{"compound": "WTaC (11-20)", "space_group": "P3m1", "system": "7.7 Å film", "method": "PBEsol", "γ_surf [J/m^2]": 3.84}